Calculated properties

1. bare NiSi(010), in the setting Pnma, whose b is the shortest axis versus amorphous SiO2 with 4.1 OH per nm², initial uptake of tricarbonyl(trimethylenemethane)ruthenium after the inhibitor (dimethylamino)trimethylsilane (100 Pa; a layer with a one-molecule gap in each cell wherever it stays, which leaves NiSi(010) with none), precursor at 10 Pa: transition-state theory on rev-vdW-DF2//r²SCAN+rVV10 (no better than guessing on published processes) (remark: this method missed its lab check on sticking probabilities; first steps on ideal surfaces, not a film's selectivity; one patch of a glass that a learned potential made; the limits are for a further step that takes 1 s or no time; the reference surface relaxed to a lower form; the slab has a lower form; this approach missed its lab check on selectivity; uptake on NiSi(010) may be too high; uptake on SiO2 is rough) lower limit of log10 of the uptake rate on NiSi(010) over that on SiO2 (250 °C) 14.1, upper limit of log10 of the uptake rate on NiSi(010) over that on SiO2 (250 °C) 19.3